Simulation summary

Q: What does EAM (force field) give for TaTiW4 (space group C2/m) (-0.8% uniaxial strain along [010])?
A: The E_strain is 0.905 meV/atom and the uniaxial tensile stress (negative in compression) is -2.213 GPa.

Task: estimate the r2SCAN result for CdSn5Te6 (space group C2/m) (+3% biaxial strain in the (001) plane, other dimensions held).
Answer: E_strain 16.36 meV/atom and mean in-plane normal stress in the tension-positive convention 2.638 GPa

Q: What does MACE-MPA-0 (machine-learned potential) give for ordered Ta0.5Nb0.5Mo (space group Pmmm) (-2% biaxial strain in the (010) plane)?
A: The E_strain is 14.49 meV/atom and the mean in-plane normal stress in the tension-positive convention is -7.189 GPa.

Task: estimate the mBEEF result for ordered Sn0.5Ge0.5Se (space group R-3m) (+2% uniaxial strain along [11-20]).
Answer: E_strain 1.745 meV/atom and uniaxial tensile stress (negative in compression) 1.337 GPa

Task: estimate the r2SCAN result for Au3InBi (space group P3m1) (+3% biaxial strain in the (0001) plane) (remark: doubtful).
Answer: E_strain 12.04 meV/atom

Q: What does PBEsol give for Cr2Hf2C3 (space group R3m) (-1% biaxial strain in the (10-10) plane)?
A: The E_strain is 2.944 meV/atom and the mean in-plane normal stress in the tension-positive convention is -4.176 GPa.

Q: What does r2SCAN give for ordered Cu2CdSn0.5Si0.5SSe3 (space group Cm) (+3% uniaxial strain along [001], other dimensions held)?
A: The E_strain is 6.151 meV/atom and the uniaxial tensile stress (negative in compression) is 2.958 GPa.

Task: estimate the SevenNet-0 (machine-learned potential) result for La2Y3LuO9 (space group P3m1) (-3.6% uniaxial strain along [0001]).
Answer: E_strain 6.117 meV/atom and uniaxial tensile stress (negative in compression) -3.589 GPa

Task: estimate the PBEsol result for TeSe3O (space group P1) (+3% biaxial strain in the (001) plane, other dimensions held).
Answer: E_strain 5.314 meV/atom and mean in-plane normal stress in the tension-positive convention 1.074 GPa

Task: estimate the PET-OMAD-S+D3(BJ) (machine-learned potential) result for Bi2Ge3O9 (space group P6_3/m) (-1.2% biaxial strain in the (11-20) plane).
Answer: E_strain 1.611 meV/atom and mean in-plane normal stress in the tension-positive convention -1.531 GPa

Task: estimate the MACE-MPA-0 (machine-learned potential) result for Mn2FeCo4Ni5 (space group Pmm2) (+3% biaxial strain in the (001) plane).
Answer: E_strain 12.12 meV/atom and mean in-plane normal stress in the tension-positive convention 5.158 GPa

Task: estimate the PBEsol result for Pb2SiGe2 (space group Cm) (+1% uniaxial strain along [100]).
Answer: E_strain 0.585 meV/atom and uniaxial tensile stress (negative in compression) 0.692 GPa

Q: What does HSE06 give for TiZnAl (space group P63/mmc) (-1% uniaxial strain along [1-100])?
A: The E_strain is 1.060 meV/atom and the uniaxial tensile stress (negative in compression) is -2.210 GPa.

Task: estimate the PET-OMat-S (machine-learned potential) result for Sr2LuBiO6 (space group C2/m) (+0.8% biaxial strain in the (010) plane).
Answer: E_strain 1.529 meV/atom and mean in-plane normal stress in the tension-positive convention 2.001 GPa

Task: estimate the MACE-MPA-0 (machine-learned potential) result for Ta2GaC MAX phase (space group P63/mmc) (+1.5% uniaxial strain along [1-100]).
Answer: E_strain 2.650 meV/atom and uniaxial tensile stress (negative in compression) 3.925 GPa

Task: estimate the MACE-MPA-0 (machine-learned potential) result for La2Ni2In (space group P4/mbm) (+3.6% biaxial strain in the (100) plane, other dimensions held).
Answer: E_strain 21.76 meV/atom and mean in-plane normal stress in the tension-positive convention 3.994 GPa